With r²SCAN, we obtain for Ni₆Mo₂P₃ [Pmmn, No. 59] a formation energy of -0.5 eV/atom.

Calculations on Pb₂SbI [R3̄m, No. 166] with r²SCAN+rVV10 yield a formation energy of -0.3 eV/atom.